Ge dangling bond (backed by two Si and one Ge) with N in place of the Ge near the interface of SiO2 on relaxed Si0.5Ge0.5(001), 0.5 Å into the Si0.5Ge0.5 from interface 2 | TASK (remark: one site in one model; the same calculation in HSE06 missed its lab check) | transition level above valence band of Si0.5Ge0.5 (0/-1): 0.52 eV | transition level above valence band of Si0.5Ge0.5 (-1/-2): 0.82 eV